Simulation summary

Calculations on Ta2MoPt [P4/mmm] with DFT (r2SCAN) yield a Mo quadrupolar coupling constant C<sub>Q</sub> (absolute value) of 3.18 MHz and a highest nuclear quadrupole resonance frequency of molybdenum of 0.955 MHz.
With DFT (r2SCAN), we obtain for orthorhombic RuAgBa<sub>2</sub>O<sub>6</sub> [Pmmn, orthorhombic] a Ru quadrupolar coupling constant C<sub>Q</sub> (absolute value) of 93.0 MHz and a highest nuclear quadrupole resonance frequency of ruthenium of 27.8 MHz.
With DFT (r2SCAN), we obtain for Ru2AlGe [P4/mmm] an Al quadrupolar coupling constant C<sub>Q</sub> (absolute value) of 3.45 MHz, a highest nuclear quadrupole resonance frequency of aluminum of 1.04 MHz, an electric field gradient V<sub>zz</sub> at Ge of 2.74 ×10²¹ V/m², a Ge quadrupolar asymmetry parameter η<sub>Q</sub> of 0.00, a Ge quadrupolar coupling constant C<sub>Q</sub> (absolute value) of 13.0 MHz and a highest nuclear quadrupole resonance frequency of germanium of 2.17 MHz.
Calculations on tetragonal Al<sub>2</sub>SrCl<sub>8</sub> [I4<sub>1</sub>/acd, tetragonal] with r2SCAN+rVV10 yield an Al quadrupolar coupling constant C<sub>Q</sub> (absolute value) of 2.92 MHz and a highest nuclear quadrupole resonance frequency of aluminum of 0.874 MHz.
With r2SCAN+U, we obtain for BaV2F8 [C2/m] a V quadrupolar coupling constant C<sub>Q</sub> (absolute value) of 10.8 MHz and a highest nuclear quadrupole resonance frequency of vanadium of 2.29 MHz.
With DFT (r2SCAN), we obtain for MoCuAl2 [Cmmm] a Cu quadrupolar coupling constant C<sub>Q</sub> (absolute value) of 25.7 MHz, a highest nuclear quadrupole resonance frequency of copper of 12.9 MHz, an electric field gradient V<sub>zz</sub> at Al of -3.79 ×10²¹ V/m², an Al quadrupolar asymmetry parameter η<sub>Q</sub> of 0.79, an Al quadrupolar coupling constant C<sub>Q</sub> (absolute value) of 13.4 MHz and a highest nuclear quadrupole resonance frequency of aluminum of 3.68 MHz.
With r2SCAN+rVV10, we obtain for triclinic C<sub>11</sub>H<sub>10</sub>BrN<sub>3</sub>O [P-1, triclinic] a Br quadrupolar coupling constant C<sub>Q</sub> (absolute value) of 554 MHz and a highest nuclear quadrupole resonance frequency of bromine of 277 MHz.
Calculations on cubic AlLa<sub>4</sub>Ge [F-43m, cubic] with DFT (r2SCAN) yield a Ge quadrupolar coupling constant C<sub>Q</sub> (absolute value) of 30.0 MHz and a highest nuclear quadrupole resonance frequency of germanium of 4.99 MHz.
Calculations on monoclinic Sn<sub>2</sub>CuCa [P2<sub>1</sub>/m, monoclinic] with DFT (r2SCAN) yield a Cu quadrupolar coupling constant C<sub>Q</sub> (absolute value) of 7.66 MHz and a highest nuclear quadrupole resonance frequency of copper of 3.90 MHz.
Calculations on tetragonal AlPdNiMn [I-4m2, tetragonal] with DFT (r2SCAN) yield a Ni quadrupolar coupling constant C<sub>Q</sub> (absolute value) of 5.71 MHz, a highest nuclear quadrupole resonance frequency of nickel of 2.85 MHz, an electric field gradient V<sub>zz</sub> at Pd of 1.13 ×10²¹ V/m², a Pd quadrupolar asymmetry parameter η<sub>Q</sub> of 0.00, a Pd quadrupolar coupling constant C<sub>Q</sub> (absolute value) of 18.0 MHz and a highest nuclear quadrupole resonance frequency of palladium of 5.39 MHz.
Calculations on tetragonal Mo<sub>2</sub>V [I4/mmm, tetragonal] with DFT (r2SCAN) yield a Mo quadrupolar coupling constant C<sub>Q</sub> (absolute value) of 0.091 MHz and a highest nuclear quadrupole resonance frequency of molybdenum of 0.027 MHz.
Calculations on orthorhombic MoNbHf [Imma, orthorhombic] with DFT (r2SCAN) yield a Nb quadrupolar coupling constant C<sub>Q</sub> (absolute value) of 22.2 MHz, a highest nuclear quadrupole resonance frequency of niobium of 3.68 MHz, an electric field gradient V<sub>zz</sub> at Mo of 6.69 ×10²¹ V/m², a Mo quadrupolar asymmetry parameter η<sub>Q</sub> of 0.18, a Mo quadrupolar coupling constant C<sub>Q</sub> (absolute value) of 3.56 MHz and a highest nuclear quadrupole resonance frequency of molybdenum of 1.06 MHz.
Calculations on tetragonal Ru<sub>3</sub>TiSc<sub>2</sub> [P4/mmm, tetragonal] with DFT (r2SCAN) yield a Ti quadrupolar coupling constant C<sub>Q</sub> (absolute value) of 0.690 MHz and a highest nuclear quadrupole resonance frequency of titanium of 0.148 MHz.
With DFT (r2SCAN), we obtain for orthorhombic RePuB<sub>2</sub> [Pnma, orthorhombic] a B quadrupolar coupling constant C<sub>Q</sub> (absolute value) of 0.396 MHz and a highest nuclear quadrupole resonance frequency of boron of 0.213 MHz.
Calculations on orthorhombic Zr<sub>2</sub>SrN<sub>3</sub> [Immm, orthorhombic] with DFT (r2SCAN) yield a Zr quadrupolar coupling constant C<sub>Q</sub> (absolute value) of 21.4 MHz and a highest nuclear quadrupole resonance frequency of zirconium of 6.43 MHz.
With DFT (r2SCAN), we obtain for tetragonal Rh<sub>2</sub>MgCa<sub>2</sub> [P4/mbm, tetragonal] a Mg quadrupolar coupling constant C<sub>Q</sub> (absolute value) of 14.4 MHz, a highest nuclear quadrupole resonance frequency of magnesium of 4.31 MHz, an electric field gradient V<sub>zz</sub> at Rh of -5.53 ×10²¹ V/m² and a Rh quadrupolar asymmetry parameter η<sub>Q</sub> of 0.83.